Computed values

Task: estimate the DFT-r2SCAN result for Nb$_\text{Pb}$ in orthorhombic PbO$_2$ (plumbic oxide) (Pnma) (1 in 8).
Answer: DOS within ~0.4 eV of E$_F$ 0.081 states/eV per atom

Task: estimate the DFT-PBEsol result for orthorhombic TaMo$_3$Rh$_2$Co$_2$ (Fmm2).
Answer: DOS within ~0.4 eV of E$_F$ 0.822 states/eV per atom, Voigt–Reuss–Hill shear modulus 110.6 GPa, aggregate Young's modulus Y (VRH) 292.8 GPa, maximum phonon frequency at Γ (simulation cell) 262.6 cm-1, mixing energy relative to Mo$_2$RhCo and Ta$_2$RhCo in the Pmmm structure -6.648 meV per atom and isotropic Poisson ratio (VRH) 0.324

Task: estimate the r2SCAN-L result for NbVMo2B4 (Amm2).
Answer: DOS within ~0.4 eV of E$_F$ 0.427 states/eV per atom

Q: What does DFT-HSE06 give for neutral V$_\text{Ta}$ (site 1 of 3) in triclinic Ta$_3$NbC (P$\bar{1}$) (30-atom cell)?
A: The DOS within ~0.4 eV of E$_F$ is 0.528 states/eV per atom.

Q: What does DFT-r2SCAN give for Sb$_\text{Zr}$ in tetragonal Zr$_2$Si (dizirconium silicide) (I4/mcm) (1 in 16)?
A: The DOS within ~0.4 eV of E$_F$ is 0.480 states/eV per atom.

Task: estimate the r2SCAN+SOC result for neutral C$_\text{i}$ in hexagonal VWRh$_6$ (P$\bar{6}$m2) (24-atom cell).
Answer: DOS within ~0.4 eV of E$_F$ 0.726 states/eV per atom

Task: estimate the r2SCAN+SOC result for neutral V$_\text{Hf}$ in tetragonal ordered Hf$_{0.5}$Zr$_{0.5}$NbSn (I4mm) (30-atom cell).
Answer: DOS within ~0.4 eV of E$_F$ 0.669 states/eV per atom

Task: estimate the DFT-HSE06 result for a neutral Zn vacancy (9-fold site) in Y3Zn4Al7 (P-1) (28-atom cell).
Answer: DOS within ~0.4 eV of E$_F$ 0.326 states/eV per atom

Task: estimate the DFT-r2SCAN result for tetragonal PtNiGe (P4/nmm).
Answer: DOS within ~0.4 eV of E$_F$ 0.211 states/eV per atom

Q: What does r2SCAN+rVV10 give for Nb substituting for W (next to 6 Te) in W2V2S5Te3 (P3m1) (1 in 6)?
A: The DOS within ~0.4 eV of E$_F$ is 0.360 states/eV per atom, the near-E$_F$ spin polarization is -4.76 %, the total spin magnetic moment of the cell is 5.864 μB and the highest spin moment of any atom is 1.105 μB.

Task: estimate the DFT-r2SCAN result for a neutral Ni vacancy (11-fold site) in HfNi6Si4 (P-6m2) (33-atom cell) (remark: doubtful: the average over energy may be far from the value at the Fermi level itself, and can even change the other way).
Answer: DOS within ~0.4 eV of E$_F$ 0.465 states/eV per atom

Q: What does DFT-PBEsol give for monoclinic Y$_6$AuAg$_5$ (P2/m)?
A: The DOS within ~0.4 eV of E$_F$ is 0.779 states/eV per atom.